First-principles data

When Ti2TaMo2 (I4/mmm) is calculated with r2SCAN meta-GGA (remark: the magnetic order is undecided), the magnetic moment per atom is 0.16 Bohr magnetons per atom.
When RhTa3S6 (P6322) is calculated with r2SCAN+rVV10, the magnetic moment per atom is 0.00 Bohr magnetons per atom.
When B2BaRh2 (#139) is calculated with r2SCANh, the magnetic moment per atom is 0.00 Bohr magnetons per atom.
When FMo2 (#60) is calculated with r2SCAN meta-GGA, the magnetic moment per atom is 0.00 Bohr magnetons per atom.
When PdPrSb (#194) is calculated with GGA-PBEsol (remark: 4f moments left out), the magnetic moment per atom is 0.00 Bohr magnetons per atom.
We ran r2SCAN meta-GGA on AlOSr3 (#123) and found that its magnetic moment per atom is 0.00 Bohr magnetons per atom.
We ran r2SCAN meta-GGA on Gd4K2Na2Nb2O13 (#15) (remark: the magnetic order is undecided) and found that its magnetic moment per atom is 0.00 Bohr magnetons per atom.
We ran r2SCAN+U on CrO6SbTh (#163) and found that its magnetic moment per atom is 0.00 Bohr magnetons per atom.
We ran r2SCAN meta-GGA on B8Ru6Ta7 (#175) and found that its magnetic moment per atom is 0.00 Bohr magnetons per atom.
We ran r2SCAN meta-GGA on Ce3O16Zr5 (#21) and found that its magnetic moment per atom is 0.00 Bohr magnetons per atom.
When AsErSeZn (#129) is calculated with r2SCAN meta-GGA (remark: 4f moments left out), the magnetic moment per atom is 0.00 Bohr magnetons per atom.
When MoSe8W3 (#187) is calculated with optB86b-vdW, the magnetic moment per atom is 0.00 Bohr magnetons per atom.
When Al2GaP3 (#9) is calculated with HSE06 hybrid DFT, the magnetic moment per atom is 0.00 Bohr magnetons per atom.
We ran r2SCAN+U+rVV10 on β-Cu2V2O7 (C2/c) and found that its magnetic moment per atom is 0.00 Bohr magnetons per atom.
When CuLaSTe (#14) is calculated with r2SCANh, the magnetic moment per atom is 0.00 Bohr magnetons per atom.
We ran r2SCAN+rVV10 on AuPrSb2 (#129) (remark: 4f moments left out) and found that its magnetic moment per atom is 0.00 Bohr magnetons per atom.